Formula, Space group, Theory, Mixing energy relative to KHfS2 and KTiS2 in the R-3m structure [meV per atom]
K2HfTiS4, P2/m, PET-MAD-S 1.6 (machine-learned potential), -15.57